Computed values

[MACE-MPA-0 (machine-learned potential)] CaBi2ZrO6 [#146], under 3 GPa: volume = 15.2 Å³ per atom
[PET-OMat-S (machine-learned potential)] Sr3AsBr3 [Pm-3m]: formation energy = -1.93 eV per atom